| Formula | Symmetry | Case | Method | Remark | Result |
|---|---|---|---|---|---|
| Zn2ScPd3 | #123 | - | PET-OMat-S (machine-learned potential) | - | bulk modulus 123 GPa |
| KTlHg2Sb2 | P-3m1 | - | r²SCAN | - | mean atomic volume 33 Å^3/atom |
| La4SnPTe2 | #10 | - | HSE | - | lowest ω_opt(Γ) (< 0 if imaginary) 64.32 cm-1 |
| Pt2In3 | #164 | -1% uniaxial deformation along [11-20] | r²SCAN | - | N(E) within ~0.2 eV of E_F 0.223 states/eV per atom; uniaxial tensile stress (negative in compression) -0.951 GPa |
| NaAg2AlCl6 | R3 | - | DFT-LDA | - | calculated smallest valence-to-conduction band gap at the same k-point 2.720 eV |
| NaScAg2Cl6 | #146 | at a pressure of 6 GPa | r²SCAN | - | mean atomic volume 21 Å^3/atom |
| CrFe5Si2 | #139 | - | GGA-PBEsol | doubtful | bulk modulus 247 GPa |
| In5AlP6 | #6 | +2.25% biaxial strain parallel to (010) | HSE | - | calculated smallest valence-to-conduction band gap at the same k-point 1.372 eV; hole effective mass (harmonic mean over directions) 0.211 m₀; ΔE vs. the undeformed cell 10.89 meV/atom; average in-plane stress (tensile positive) 3.121 GPa |
| Ti3V2N4 | C2/m | - | HSE | - | N(E) within ~0.2 eV of E_F 0.172 states/eV per atom |
| infinite-layer LaNiO2 | - | +1.6% uniaxial deformation along [001] | optPBE-vdW | doubtful | mean atomic volume 13 Å^3/atom |
| Cr5Mo4Fe | #123 | - | r²SCAN | doubtful | mean atomic volume 13 Å^3/atom |
| MgNbFeAl | #216 | - | N12 | - | bulk modulus 141 GPa |
| NbMo3Se5Te3 | #156 | - | DFT-LDA | doubtful: it includes the strain energy of another functional's geometry | formation enthalpy -0.5 eV/atom |
| WNi7 | #225 | +2.4% uniaxial deformation along [111] | HSE | doubtful | maximum local spin moment 1.049 μ_B |
| C5FeS5 | C2/c | - | rVV10 | - | mean atomic volume 22 Å^3/atom |
| PtSnSe3 | #2 | P-1 site ordering | rev-vdW-DF2 | doubtful: two programs disagree under rev-vdW-DF2 | ΔE vs. C2/m order -60.88 meV/atom |
| Nb4Pb3 | #139 | - | PET-OMat-S (machine-learned potential) | - | elastic stiffness coefficient c44 17.62 GPa; Poisson's ratio (Voigt–Reuss–Hill average) 0.340; polycrystalline longitudinal sound velocity 3.087 km/s; transverse sound velocity v_t of the polycrystalline aggregate 1.520 km/s; Debye characteristic temperature from elastic data 180.6 K |
| Na2SeS | #186 | -1.6% biaxial strain parallel to (10-10) | GGA-PBEsol | doubtful | hole effective mass (harmonic mean over directions) 0.613 m₀ |
| CrAg4 | P-1 | on the lattice of CrPt4 | r²SCAN | - | net spin moment 0.0 Bohr magnetons per atom |
| Pd8Zn2Bi | #12 | - | r²SCAN | - | average distance from the Bi site to its 12 nearest neighbors 2.887 angstrom |
| Ag10Te4SeS | #5 | at a pressure of 3 GPa | SOGGA11 | - | calculated energy band gap 0.0 eV |
| Ge7Si | Cm | +2.25% uniaxial strain along [100] | PET-OMAD-S (machine-learned potential) | - | mean atomic volume 23 Å^3/atom |
| La3Mg4Sc | #123 | - | r²SCAN | - | mean atomic volume 29 Å^3/atom |
| BaHOBr | #186 | same cell size and shape as SrHOBr | GGA-PBEsol | doubtful | conduction-band effective mass 0.80 m₀ |